Simulation summary

formula  space group  system  functional  CBM effective mass [m_e]
YGaN2  R-3m, rhombohedral  on the lattice of ScGaN2  DFT (PBEsol)  0.37